DFT results

According to DFT (r2SCAN), the (1 1 0) facet of NiSi<sub>2</sub> in No. 225 (5.8 Å thick film) has a density of states within about 0.2 eV of the Fermi energy of 0.373 states/eV per atom.

According to DFT (PBEsol), CrB-type ZrSi has a density of states within about 0.2 eV of the Fermi energy of 0.271 states/eV per atom and an average band velocity magnitude at E<sub>F</sub> of 4.778 10⁵ m/s.

According to DFT (PBEsol), a (11-20) thin film of AuPd (approximately 8 Å thick, {110} in cubic notation, with platinum replacing the outermost palladium) has a density of states within about 0.2 eV of the Fermi energy of 1.089 states/eV per atom.

According to DFT (r2SCAN), the (0001) facet of hcp Gd (8.7 Å thick film) (remark: doubtful) has a density of states within about 0.2 eV of the Fermi energy of 1.177 states/eV per atom and a spin polarisation in the vicinity of the Fermi level of 46.57 %.

At the DFT (PBEsol) level, L10 CuNi in No. 123 (remark: doubtful) shows a density of states within about 0.2 eV of the Fermi energy of 1.143 states/eV per atom.

At the DFT-LDA level, a (10-10) film of WMoGe2 (about 8 Å thick, with Si for the outermost Ge) shows a density of states within about 0.2 eV of the Fermi energy of 0.707 states/eV per atom.

According to DFT (r2SCAN), the (1 1 0) facet of Al<sub>2</sub>NiCo in No. 123 (8.0 Å thick film) (remark: doubtful) has a density of states within about 0.2 eV of the Fermi energy of 0.608 states/eV per atom.

According to DFT (r2SCAN), TiBi2AlO6 in R-3 has a density of states within about 0.2 eV of the Fermi energy of 0.301 states/eV per atom.